GGA-PBEsol predicts that Fe2RhRuSr2Si4 (space group C222, orthorhombic) has a volume of 17 Å³ per atom.
DD-RSH-CAM predicts that TiSi3C4 (space group P3m1, trigonal) (+2.4% uniaxial strain along [0001], other dimensions held) has a computed band gap of 1.5 eV.
r²SCAN gives TaNb5As2P4 (space group Imm2) (-1% biaxial strain in the (001) plane) an energy relative to the unstrained cell of 3.943 meV/atom and a mean in-plane stress, positive in tension of -3.841 GPa.
r²SCAN gives In2PN (space group P-4m2, tetragonal) a density of 5.631 g/cm³, a mean distance to the nearest neighbour of 2.304 Å, a mean distance from P to its 4 nearest neighbours of 2.495 Å and a mean distance from N to its 4 nearest neighbours of 2.240 Å.
GGA-PBEsol predicts that Cu2PdCoN (space group P4/mmm, tetragonal) (-4.5% biaxial strain in the (001) plane, other dimensions held) (remark: without LO-TO splitting) has a highest zone-center phonon of 714 cm⁻¹.
r²SCAN gives In3Al2P5 (space group I-4m2) (+1% biaxial strain in the (001) plane) an energy relative to the unstrained cell of 1.578 meV/atom and a mean in-plane stress, positive in tension of 1.063 GPa.
GGA-PBEsol gives Ir3Cu (space group Cmmm, orthorhombic) a density of states within about 0.2 eV of the Fermi level of 1.568 states/eV per atom, a mean Fermi velocity of 3.086 10⁵ m/s, a shear modulus (Hill average) of 144.5 GPa, a Young's modulus (Hill average) of 377.4 GPa, a Drude plasma energy (mean over directions) of 6.999 eV and a resistivity times mean free path, ρλ (mean over directions) of 4.919 10⁻¹⁶ Ω m².
HSE gives Cs2AuBr (space group R-3m) (on the lattice of Cs2AuCl) a mean distance to the nearest neighbour of 3.612 Å and a mean distance from the Br site to its 6 nearest neighbours of 3.603 Å.
PET-MAD-S 1.6 (machine-learned potential) predicts that B19 RhMo (+3% shear strain between [100] and [001]) has a lowest optical phonon at the zone centre (negative if imaginary) of 122.0 cm⁻¹.
HSE predicts that Sn2Te (space group P63/mmc) has a computed band gap of 0.0 eV.
GGA-PBEsol predicts that Al2GaN3 (space group Imm2, orthorhombic) (remark: without LO-TO splitting) has a highest zone-center phonon of 712 cm⁻¹.
GGA-PBEsol predicts that ordered AgHg2BSe1.5S2.5 (space group P1, triclinic) has a formation energy of -0.2 eV per atom.
r2SCAN+D4 gives BaHBrCl (space group Pm, monoclinic) (+1% biaxial strain in the (001) plane, other dimensions held) a static dielectric constant of 8.
r2SCAN0+SOC predicts that ordered Cd0.8Hg0.2S0.8Se0.2 (space group R3m, rhombohedral) has a computed smallest direct gap of 2.158 eV.
r²SCAN predicts that chalcopyrite SnBeAs2 (space group I-42d, tetragonal) has a lowest optical phonon at the zone centre (negative if imaginary) of 83.80 cm⁻¹, a mean lattice thermal conductivity at 300 K of 24.61 W/(m K), a lattice thermal conductivity across the c axis at 300 K of 24.90 W/(m K), a lattice thermal conductivity along the c axis at 300 K of 24.02 W/(m K) and a mean lattice thermal conductivity at 300 K with a single isotope of each element of 26.29 W/(m K).
MACE-MPA-0 (machine-learned potential) gives AuLa2LiO2Te2 (space group P-4m2, tetragonal) (-0.75% biaxial strain in the (001) plane) a volume of 22 Å³ per atom.
MS-PBEl gives ordered Ca4Sn0.5Ge0.5P (space group I4/mmm, tetragonal) (at 3 GPa) a volume of 29 Å³ per atom.
HSE gives ordered Ta0.5Nb0.5Ru2Pt (space group I4/mmm, tetragonal) a volume of 15 Å³ per atom.
r2SCANh predicts that ordered In0.8Al0.2P0.8As0.2 (space group Imm2, orthorhombic) has a volume of 25 Å³ per atom.
r²SCAN gives GaAgY2 (space group P4/mmm, tetragonal) a resistivity times mean free path, ρλ (in the basal plane) of 17.18 10⁻¹⁶ Ω m² and a resistivity times mean free path, ρλ (along c) of 16.75 10⁻¹⁶ Ω m².
LDA gives SnLa2MgO6 (space group R-3, rhombohedral) a volume of 12 Å³ per atom.
MACE-MPA-0+D3(BJ) (machine-learned potential) predicts that Cd3BeS4 (space group P-43m, cubic) (+1% biaxial strain in the (001) plane) has an energy relative to the unstrained cell of 0.797 meV/atom and a mean in-plane stress, positive in tension of 0.584 GPa.
AM05 gives SrMg6Al2 (space group P4/mmm) a volume of 24 Å³ per atom.
vdW-DF2 gives Hf4N4At3Br (space group Fmm2, orthorhombic) a volume of 26 Å³ per atom.
AFQMC gives chalcopyrite-type BeSiP2 a cohesive energy of 4.290 eV/atom.
r²SCAN gives VZrTa3N5 (space group P3m1, trigonal) a formation energy of -1.3 eV per atom.
SevenNet-l3i5 (machine-learned potential) predicts that Pt2FeMg (space group P4/mmm, tetragonal) (-0.5% biaxial strain in the (001) plane) (remark: doubtful: it relaxed to a cell whose proportions differ from the given one's by over 8%; without LO-TO splitting) has a highest zone-center phonon of 344 cm⁻¹.
HSE predicts that Mg3Pb3Se5Te (space group P3m1) has an electron effective mass of 0.62 electron masses.
r2SCAN+rVV10 predicts that CsKGeCl6 (space group F-43m) has a volume of 27 Å³ per atom.
GGA-PBEsol predicts that La4N2O3 (space group C2/m, monoclinic) has a lowest optical phonon at the zone centre (negative if imaginary) of 67.39 cm⁻¹, a mean electronic relative permittivity of 5.854 and a long-wavelength refractive index (mean over directions) of 2.420.
LDA gives PtNiCo2Ca4N4 (space group Fmmm, orthorhombic) a density of states within about 0.4 eV of the Fermi level of 0.575 states/eV per atom.
r²SCAN gives PdAu2Zn2 (space group R-3m) (at 1.5 GPa) (remark: without LO-TO splitting) a highest zone-center phonon of 183 cm⁻¹.